Calculated properties

crystal & symmetry & theory & remark & undoped Seebeck coefficient (a, 300 K) [μV/K] & undoped Seebeck coefficient (a, 600 K) [μV/K] & undoped Seebeck coefficient (a, 900 K) [μV/K] & undoped Seebeck coefficient (c, 300 K) [μV/K] & undoped Seebeck coefficient (c, 600 K) [μV/K] & undoped Seebeck coefficient (c, 900 K) [μV/K] \\
\hline
alpha-NaFeO2-type SrHfN2 & R-3m & r2SCAN + spin-orbit coupling & The undoped crystal's own electrons and holes change the coefficient by 10 μV/K or more up to 10¹⁸ per cm³ at 600 K and up to 10¹⁹ at 900 K, and the second set's often at heavier doping and lower temperature too. Those values, of which some even have their sign reversed, hang on the gap, and on giving electrons and holes the same relaxation time. r2SCAN usually makes a gap too narrow. HSE06 gives these bands a gap of 1.13 eV & -247 & -180 & -151 & -730 & -435 & -316 \\